SnPtS4, sheet by HSE03 -> electron affinity 4.64 eV
MoTe4Br (P-1), sheet, 2 layers by LDA -> electron affinity 4.25 eV